First-principles data

In2SnGeGa2Se6 (Amm2, #38) by PET-OMat-S (machine-learned potential) -> enthalpy of formation -0.36 eV atom⁻¹
VSiC2 (R3m) by vdW-DF-cx -> enthalpy of formation 0.08 eV atom⁻¹
Mn3Pb (Pm-3m, #221) by PET-OMat-S (machine-learned potential) (remark: not the ground state) -> enthalpy of formation 0.44 eV atom⁻¹
Cs2LaYO4 (P2/m, #10) by SCAN+rVV10 -> enthalpy of formation -2.97 eV atom⁻¹